RPBE//rev-vdW-DF2 gives the reaction HCOOH* → CHOH* + O* on Mo(321) precovered with 1.2 C6H6 per nm² (1.67 nm² cell) (remark: the clean surface's cell may differ in width) an ETS(covered) − ETS(clean), both relative to the gas phase of 0.10 eV.
HSE06 gives Li on Ga's site next to interstitial Li in β-Ga2O3 in C2/m (charge 0, spin 1/2, on the Ga site with 4 O at a mean 1.84 Å, about C1 symmetry, nucleus: Ga with 4 O at 1.82 to 1.86 Å, 3.31 Å from the atom with the most spin) (remark: a lower, rearranged state exists; the isotropic part lacks core polarization) a Fermi contact term for ⁶⁹Ga of -16.5 MHz and a dipolar hyperfine coupling T(⁶⁹Ga) (A∥ = A_iso + 2T) of 0.48 MHz.
r²SCAN molecular dynamics gives one impact of a neutral 25 eV Ar atom on bare a-Al₂O₃ (0 K slab, normal-incidence trajectory whose line lies 0.83 Å from O 1.5 Å under the top and 1.21 Å from Al 1.9 Å under the top) (remark: not checked against measurements; one trajectory, not a mean; a learned potential made the glass) a kinetic energy Ek of Ar after scattering from the surface of 2.84 eV, a reflected Ar energy as a percentage of its incident energy of 11.4 %, a polar emission angle of reflected argon, measured from the target normal of 11 deg and an angle between the incoming and outgoing velocity vectors of the reflected argon of 169 deg.
DD-RSH-CAM gives a Mo-for-Bi substitution in alpha-Bi₂Se₃ (remark: this method missed its lab check) an only thermodynamically stable charge state of 0.00 e.
optB88-vdW//rev-vdW-DF2 gives Mo(NH₂)(PF₃)₄* → Mo(PF₃)₄* + NH₂* on the Mo/N-terminated β-Mo₂N(001) surface (remark: the same calculation in rev-vdW-DF2 missed its lab check; only an estimate, as no saddle converged) a forward barrier Ea,fwd, referenced to the adsorbed reactant of 1.02 eV.
r²SCAN with HSE06 band edges predicts that an Al-for-Zn substitution in zinc-blende ZnS in F-43m (each chemical potential set to the energy per atom of the pure element) (remark: not checked against measurements) has a formation energy (EF = Eg/2) of -0.58 eV and a q minimizing the formation energy E_f(q) at EF = Eg/2 above the VBM of 1 e.
r²SCAN+rVV10 gives Ti(OiPr)4 adsorbed on bare Si0.5Ge0.5(100), with buckled dimers (p(2×2)) (non-dissociative adsorption, θ = 0.41 nm⁻²) (remark: one random arrangement of the alloy; some Bader basins are ill defined) a net atoms-in-molecules (Bader) charge on the adsorbate of -0.42 e.
PBEsol ΔSCF on HSE06 geometries gives an O atom (bonded to 2 Si at 1.60 to 1.62 Å with an angle of 153°; 3.3 Å from the defect's centre; 3.0 Å into the amorphous SiO2 from the interface at the Ga face (0001) of GaN) at a Ga dangling bond (backed by three N) with added F (charge 0; at the interface at the Ga face (0001) of GaN) in a stack of SiO2 on the polar faces of GaN (remark: atoms' shifts narrowly missed their lab check; one small model of the interface) an O 1s core-level shift (CLS) referenced to the same atom in the defect-free cell of -0.21 eV, an initial-state term of ΔEB(O 1s) relative to the same atom in the defect-free model of -0.30 eV and a ΔEB^final(O 1s), screening term only, vs. the same atom without the defect of 0.09 eV.
rev-vdW-DF2 on r²SCAN+rVV10 geometries predicts that the reaction Si-H + HCl → Si-Cl + H2 of one molecule with one Si-H bond in a-Si:H supercell of composition H₁₂Si₁₀₈ (hydrogen atomic fraction 10%) (single Si–H bond (1.49 Å) chosen for a low TS energy, attacked Si with neighbours H at 1.49, Si at 2.40, Si at 2.44, Si at 2.47 Å, leaving H with 1 Si neighbours) (remark: the same calculation in r2SCAN+rVV10 missed its lab check on reaction energies; a learned potential made the glass; some cells of the glass have a lower form) has a ΔE_rxn (vs. free molecule + empty glass, by-product removed to the gas phase, negative = favourable) of -0.70 eV.
LAK on r²SCAN geometries gives an O atom (of a hydroxyl; neighbours Zn at 1.92 Å (which has 4 O), Zn at 1.93 Å (3 O); H at 0.994 Å; 0.99 Å from the defect) at interstitial H (charge -1; as a hydroxyl; nearest metals Zn at 2.5 Å, Zn at 2.5 Å, Zn at 2.5 Å, Zn at 2.6 Å and Zn at 3.1 Å) in amorphous indium-zinc oxide (1:5 In:Zn) (remark: such values missed their lab check; a learned potential made the glass; it may ionize in a larger cell; metals trap two of the electrons, and in HSE06 such forms are almost never as stable as charge +1) an oxygen-17 quadrupolar coupling C_Q of -5.06 MHz and a quadrupole asymmetry parameter η of 0.77.
r²SCAN+rVV10 gives a wurtzite Al₀.₆₇Sc₀.₃₃N(0001) film sandwiched between Ti-terminated TiN(111) electrodes under short-circuit conditions (8 cation planes thick, ordered alloy with zigzag chains of the rarer cation, rock-salt TiN strained to fit the film, abrupt single-domain model, with 1 N removed and 1 O added for each outermost cation at its top interface, polarized toward the top interface, at the interface that the polarization points away from) (remark: not checked against measurements; the electrode is strained by up to 5.6%) a distance along the interface normal from the film's last cations to the 1st electrode layer of 2.45 Å, an electrode rumpling (first atomic layer) of 0.08 Å, a net Bader charge on the half of the electrode adjacent to the interface of 5.61 e/nm², an average Bader charge of the film's outermost N atoms of -2.19 e and a greatest out-of-plane protrusion of the film's N atoms past its interfacial cation layer of 0.83 Å.
r2SCAN gives an O atom (bonded to 3 Ga; to 2 Ga without the defect; 2.74 Å from the defect) at an O vacancy holding one H (charge +1; as H on metal; the missing O was bonded to 3 Ga; nearest metals Ga at 1.7 Å, Ga at 1.9 Å, Ga at 2.4 Å, Ga at 3.6 Å and Ga at 3.8 Å) in amorphous In-Ga-Zn oxide (In:Ga:Zn = 1:4:1) (remark: such values missed their lab check; a learned potential made the glass) an oxygen-17 quadrupolar coupling C_Q of 5.26 MHz and a quadrupole asymmetry parameter η of 0.68.